First-principles data

| formula | symmetry | case | functional | strain normal to the shear plane at 1.4% shear strain [%] | strain normal to the shear plane at 3.5% shear strain [%] | strain normal to the shear plane at 7% shear strain [%] | strain normal to the shear plane at 10.5% shear strain [%] | strain normal to the shear plane at 14% shear strain [%] | strain normal to the shear plane at 17.5% shear strain [%] |
|---|---|---|---|---|---|---|---|---|---|
| BN | F-43m | in shear on (111) along [11-2], other stresses relaxed | r²SCAN | 0.0 | 0.0 | 0.2 | 0.3 | 0.5 | 0.8 |